Calculated properties

With LDA, we obtain for NbW2CN2 in P-6m2 a lowest optical phonon frequency at Γ (imaginary shown as negative) of 144.4 1/cm.

With LDA, we obtain for ScIn$_2$Al$_3$Mg$_3$O$_{12}$ in #8 (remark: doubtful: it includes the strain energy of another functional's geometry) a heat of formation of -2.95 eV atom⁻¹.

With rev-vdW-DF2, we obtain for Te$_5$Se$_3$ in #139 a K$_0$ of 56 GPa.

Calculations on a sheet of O1-NiO2 in P-3m1 (3 layers) with revPBE yield a conduction band minimum below the vacuum level of 6.89 eV.